{"compound": "ordered Cd0.5Zn0.5Te0.5Se0.5", "space_group": "R3m, no. 160", "method": "NEVPT2", "ligand-field excitation energy to the ⁴T_1(F) state of cobalt(II) [eV]": 0.69, "energy of the ⁴T_1(⁴P) absorption band of Co²⁺ [eV]": 2.26}
{"compound": "CuHgSiPS2", "space_group": "P2_1, no. 4", "method": "NEVPT2", "ligand-field excitation energy to the ⁴T_1(F) state of cobalt(II) [eV]": 0.91, "energy of the ⁴T_1(⁴P) absorption band of Co²⁺ [eV]": 2.37}